DFT results

Task: estimate the EAM (force field) result for Co₂Ag₂Al₃ in Cm (remark: doubtful: it relaxed to a cell whose proportions differ from the given one's by over 8%; without LO-TO splitting).
Answer: top optical phonon 296 cm-1

Task: estimate the EAM (force field) result for FeCoNi in P3m1 (remark: without LO-TO splitting).
Answer: top optical phonon 266 cm-1

Q: What does DFT (PBEsol) give for Ga₂Al₃NP₄ in Cm (remark: without LO-TO splitting)?
A: The top optical phonon is 612 cm-1.

Task: estimate the PBEsol+U result for NaCoF₄ in Cmmm (remark: without LO-TO splitting).
Answer: top optical phonon 584 cm-1

Task: estimate the DFT (PBEsol) result for Al₄N₃F₃ in C2 (remark: without LO-TO splitting).
Answer: top optical phonon 827 cm-1

Q: What does DFT (PBE) give for NiCuAl in Imm2 (remark: without LO-TO splitting)?
A: The top optical phonon is 298 cm-1.

Q: What does PET-MAD-S 1.6 (machine-learned potential) give for TaNbAsP in Imm2 (remark: without LO-TO splitting)?
A: The top optical phonon is 356 cm-1.

Q: What does SevenNet-l3i5 (machine-learned potential) give for CoNiGeSi in P2₁ (remark: without LO-TO splitting)?
A: The top optical phonon is 386 cm-1.

Task: estimate the DFT (PBE) result for In2Ga2AlP5 in R3m (remark: without LO-TO splitting).
Answer: top optical phonon 428 cm-1

Task: estimate the SevenNet-0 (machine-learned potential) result for PdAuSn₈ in C222 (remark: without LO-TO splitting).
Answer: top optical phonon 125 cm-1

Task: estimate the DFT-LDA result for TiCoNi₂Si₂ in Pmc2₁ (remark: without LO-TO splitting).
Answer: top optical phonon 486 cm-1

Q: What does DFT (PBE) give for HfTa2C3 in Immm (remark: without LO-TO splitting)?
A: The top optical phonon is 637 cm-1.

Q: What does SevenNet-l3i5 (machine-learned potential) give for Sb₄S₃Te₃ in Cm (remark: without LO-TO splitting)?
A: The top optical phonon is 252 cm-1.

Task: estimate the DFT (PBEsol) result for YSc2In2N5 in C2/m (remark: without LO-TO splitting).
Answer: top optical phonon 576 cm-1

Task: estimate the DFT-LDA result for La3LuO6 in Cm (remark: without LO-TO splitting).
Answer: top optical phonon 558 cm-1

Task: estimate the PET-OMAD-S (machine-learned potential) result for LiAuSn2 in P-3m1 (remark: without LO-TO splitting).
Answer: top optical phonon 385 cm-1

Task: estimate the DFT (PBEsol) result for Cu₂InAlO₄ in P-3m1 (remark: without LO-TO splitting).
Answer: top optical phonon 748 cm-1

Q: What does DFT (PBE) give for CdHgZnTe₃ in Cm (remark: without LO-TO splitting)?
A: The top optical phonon is 162 cm-1.

Task: estimate the SevenNet-l3i5 (machine-learned potential) result for TaSiC₂ in P6₃mc (remark: without LO-TO splitting).
Answer: top optical phonon 742 cm-1

Q: What does DFT (PBEsol) give for Ti3NbCN3 in Cm (remark: without LO-TO splitting)?
A: The top optical phonon is 686 cm-1.

Q: What does DFT (PBE) give for SnGeSi₄ in P3m1 (remark: without LO-TO splitting)?
A: The top optical phonon is 472 cm-1.

Q: What does DFT (PBE) give for ScHfRu₂ in P4/mmm (remark: without LO-TO splitting)?
A: The top optical phonon is 278 cm-1.

Task: estimate the PET-OMat-S+D3(BJ) (machine-learned potential) result for ZrSnS4 in P2/m (remark: without LO-TO splitting).
Answer: top optical phonon 332 cm-1

Q: What does MACE-MPA-0 (machine-learned potential) give for Ba₂TiNbS₆ in P-3m1 (remark: without LO-TO splitting)?
A: The top optical phonon is 356 cm-1.